Simulation summary

When Zn3Bi in No. 2 is calculated with r2SCAN+rVV10, the net magnetic moment is 0.00 μB/atom.